Bi2HoIO4 (P4/mmm) by r²SCAN -> polar well depth 0.0 meV atom⁻¹, ferroelectric switching barrier 0.0 meV atom⁻¹
Na2P2PdS6 (C2/m) by r2SCAN+rVV10 -> formation energy per atom -0.67 eV per atom